r2SCAN with HSE06's shift gives glassy Sb2Se3 (remark: a learned potential made the glass) a n at 1550 nm of 3.302.
r2SCAN+rVV10 gives glassy gallium-germanium-silicon-sulfur (20 at.% Ga, 14 at.% Ge, 16 at.% Si and 50 at.% S) (remark: a learned potential made the glass) a density (d) of 3.129 g/cm3, a Young's modulus of elasticity of 39.9 GPa, an average CN of 3.15, a mean bond length ⟨d⟩ of 2.308 Å and a ΔE_form of -0.440 eV atom⁻¹.